Computed values

When Ba on Hf's site next to Ba on Hf's site in monoclinic HfO2 in P21/c (charge -1, spin 1/2, about C1 symmetry, nucleus: Ba with 9 O at 2.35 to 3.32 Å, part of the defect, 2.57 Å from the atom with the most spin) is calculated with DD-PBE0 on HSE06 geometries (remark: this charge is never the stable one), the Ba-137 NQCC is -103 MHz and the spin density integrated over the atom's Voronoi cell is -0.003 electrons.